According to LDA, Al1 O3 Y1 (11-20) in P3m1, no. 156 (t_film = 6.6 Å) has an E_surf of 0.46 J m-2.
At the LDA level, the (010) surface of orthorhombic ZnGeN2 in Pna21 (9.6 Å film) (remark: doubtful: it includes the strain energy of another functional's geometry) shows an E_surf of 2.13 J m-2.
According to MACE-MPA-0 (machine-learned potential), Li1 Pd2 Sb1 (110) in Fm-3m, no. 225 (t_film = 6.8 Å) has an E_surf of 0.69 J m-2.
At the PBEsol+D3 level, aluminum antimonide (110) (t_film = 10.9 Å) shows an E_surf of 0.77 J m-2.
According to EAM (force field), fcc cobalt (110) (t_film = 20.0 Å) has an E_surf of 2.60 J m-2. Experimentally, Co (Fm-3m) has a mean surface energy of 2.282 J/m² (high temperature, near melting point).
According to PBEsol, Ge1 Si1 Ti1 (100) in Fdd2, no. 43 (t_film = 4.9 Å) has an E_surf of 1.42 J m-2.
According to PBE+D4, the (100) surface of NaAuO2 in C2/m (8.9 Å film) (remark: doubtful: it includes the strain energy of another functional's geometry) has an E_surf of 0.42 J m-2.
At the SevenNet-0 (machine-learned potential) level, La1 Mn2 Si2 (101) in I4/mmm, no. 139 (t_film = 7.5 Å) shows an E_surf of 1.26 J m-2.
According to PET-OMat-S (machine-learned potential), rutile chromium dioxide (100) in P42/mnm, no. 136 (t_film = 4.4 Å) has an E_surf of 1.20 J m-2.
According to LDA, Al4 Ni3 (001) in C2/m, no. 12 (t_film = 9.1 Å) (remark: doubtful: it includes the strain energy of another functional's geometry) has an E_surf of 1.69 J m-2.
At the PBEsol level, In1 Ni2 Sb1 (010) in Pmn21, no. 31 (t_film = 18.3 Å) shows an E_surf of 1.23 J m-2.
At the PET-OMat-S (machine-learned potential) level, As1 P1 Ta2 (100) in Imm2, no. 44 (t_film = 5.1 Å) shows an E_surf of 2.33 J m-2.